| crystal | symmetry | system | functional | remark | surface energy [J/m2] | experiment |
|---|---|---|---|---|---|---|
| PtNiSi<sub>2</sub>(110) slab | P4mm, tetragonal | 6.9 Å thick film | MACE-MPA-0 (machine-learned potential) | - | 0.90 | - |
| SrCu<sub>2</sub>Sb<sub>2</sub>(100) slab | P4/nmm, tetragonal | 9.2 Å thick film | r2SCAN | doubtful: it includes the strain energy of another functional's geometry | 0.67 | - |
| CuPt-ordered Ga<sub>0.5</sub>Al<sub>0.5</sub>As(11-20) slab | - | 12.1 Å thick film | PBEsol | - | 0.75 | - |
| beta-brass (CuZn) | - | (110) surface, 6.2 Å thick film | PBE | doubtful: it includes the strain energy of another functional's geometry | 1.46 | - |
| BaSrCuO<sub>2</sub>Br(11-20) slab | R3m, rhombohedral | 8.2 Å thick film | MACE-MPA-0 (machine-learned potential) | - | 0.49 | - |
| Ba<sub>2</sub>CuO<sub>3</sub>(001) slab | Immm, orthorhombic | 6.5 Å thick film | PBEsol+U | doubtful: it includes the strain energy of another functional's geometry | 0.45 | - |
| rock-salt LiBr | Fm-3m | (001) surface, 16.2 Å film | PBE | doubtful: it includes the strain energy of another functional's geometry | 0.07 | - |
| In(111) slab | Fm-3m, cubic | 10.7 Å thick film | r2SCAN+D4 | - | 0.41 | In (I4/mmm): mean surface energy = 0.63 J/m² (generally measured just below melting point) |
| SrCaOsH<sub>6</sub>(110) slab | F-43m, cubic | 7.8 Å thick film | PET-OMAD-S (machine-learned potential) | - | 0.68 | - |
| CdHgZn<sub>2</sub>S<sub>4</sub>(11-20) slab | P3m1, trigonal | 10.0 Å thick film | PBE+D4 | doubtful: it includes the strain energy of another functional's geometry | 0.43 | - |
| FeNi<sub>2</sub>Zn(110) slab | Pmmm, orthorhombic | 4.1 Å thick film | MACE-MPA-0 (machine-learned potential) | - | 1.49 | - |
| NaYF4 | R-3m | (11-20) surface, 7.7 Å film | PBE | doubtful: it includes the strain energy of another functional's geometry | 0.42 | - |